With r2SCAN meta-GGA, we obtain for Nb5Al4 (P63/mcm, No. 193) an interband contribution to ε2 at 0.5 eV of 64, an interband contribution to ε2 at 0.75 eV of 54, an interband contribution to ε2 at 1 eV of 44, an interband contribution to ε2 at 1.25 eV of 37, an interband contribution to ε2 at 1.5 eV of 29 and an interband contribution to ε2 at 2 eV of 20.
Calculations on Th2NiB10 (Pbam, No. 55) with r2SCAN meta-GGA yield an interband contribution to ε2 at 0.5 eV of 36, an interband contribution to ε2 at 0.75 eV of 26, an interband contribution to ε2 at 1 eV of 21, an interband contribution to ε2 at 1.25 eV of 21, an interband contribution to ε2 at 1.5 eV of 18 and an interband contribution to ε2 at 2 eV of 9.9.
With r2SCAN meta-GGA, we obtain for LaCuGa2Al4 (P4/mmm, No. 123) an interband contribution to ε2 at 3 eV of 28 and an interband contribution to ε2 at 5 eV of 7.8.
With r2SCAN meta-GGA, we obtain for Sr2MgCu2 (Immm, No. 71) an interband contribution to ε2 at 3 eV of 4.1 and an interband contribution to ε2 at 5 eV of 2.5.
With r2SCAN meta-GGA, we obtain for Ca2Ru2As2N (C2/m, No. 12) an interband contribution to ε2 at 0.5 eV of 33, an interband contribution to ε2 at 0.75 eV of 24, an interband contribution to ε2 at 1 eV of 20, an interband contribution to ε2 at 1.25 eV of 19, an interband contribution to ε2 at 1.5 eV of 21 and an interband contribution to ε2 at 2 eV of 14.
Calculations on CoNi4Al5 (P4/mmm) with r2SCAN meta-GGA yield an interband contribution to ε2 at 3 eV of 12 and an interband contribution to ε2 at 5 eV of 9.5.
Calculations on NiGaSb (F-43m) with r2SCAN meta-GGA yield an interband contribution to ε2 at 0.5 eV of 18, an interband contribution to ε2 at 0.75 eV of 15, an interband contribution to ε2 at 1 eV of 15, an interband contribution to ε2 at 1.25 eV of 16, an interband contribution to ε2 at 1.5 eV of 16 and an interband contribution to ε2 at 2 eV of 33.
With r2SCAN meta-GGA, we obtain for Sc3IrGa3 (C2/m, No. 12) an interband contribution to ε2 at 0.5 eV of 53, an interband contribution to ε2 at 0.75 eV of 40, an interband contribution to ε2 at 1 eV of 35, an interband contribution to ε2 at 1.25 eV of 30, an interband contribution to ε2 at 1.5 eV of 23 and an interband contribution to ε2 at 2 eV of 16.
With r2SCAN meta-GGA, we obtain for SrPdAuSn2 (P4/nmm) an interband contribution to ε2 at 0.5 eV of 50, an interband contribution to ε2 at 0.75 eV of 38, an interband contribution to ε2 at 1 eV of 24, an interband contribution to ε2 at 1.25 eV of 21, an interband contribution to ε2 at 1.5 eV of 22 and an interband contribution to ε2 at 2 eV of 14.
With r2SCAN meta-GGA, we obtain for Y2Rh2Cu (C2/c, No. 15) an interband contribution to ε2 at 3 eV of 16 and an interband contribution to ε2 at 5 eV of 6.8.
With r2SCAN meta-GGA, we obtain for Ti2Pd9Au (P4/mmm) an interband contribution to ε2 at 0.5 eV of 39, an interband contribution to ε2 at 0.75 eV of 29, an interband contribution to ε2 at 1 eV of 31, an interband contribution to ε2 at 1.25 eV of 36, an interband contribution to ε2 at 1.5 eV of 51 and an interband contribution to ε2 at 2 eV of 37.
With r2SCAN meta-GGA, we obtain for V3Ga2N (P4132) an interband contribution to ε2 at 0.5 eV of 88, an interband contribution to ε2 at 0.75 eV of 64, an interband contribution to ε2 at 1 eV of 50, an interband contribution to ε2 at 1.25 eV of 34, an interband contribution to ε2 at 1.5 eV of 24 and an interband contribution to ε2 at 2 eV of 20.